Simulation summary

## PbSiSb$_2$ [R3m]
LDA results
density of states within about 0.2 eV of the Fermi level: 0.306 states/eV per atom
mean Fermi velocity: 5.052 10⁵ m/s

## VMo$_3$Ge$_4$Si$_4$ [Imm2], +2.4% (001) biaxial strain
PBE results
volume: 14.9 Å³/atom

## Pt$_2$Al$_3$ [P-3m1], at p = 16 GPa
r2SCAN results
lattice constant a: 4.091 Å
lattice constant c: 5.075 Å
density: 10.63 g/cm³
mean distance to the nearest neighbour: 2.447 Å
shortest distance from Pt to its first shell of neighbours: 2.432 Å
longest distance from Pt to its first shell of neighbours: 2.903 Å
observed: Pt2Al3 (hexagonal, P-3m1) at ambient pressure: a = 4.209 Å; Pt2Al3 (phase not stated) at ambient pressure: density 9.862 g/cm³ (phase stable below 1794 K, X-ray)

## Ge$_3$Si [Cm]
PET-OMat-S (machine-learned potential) results
bulk modulus: 63 GPa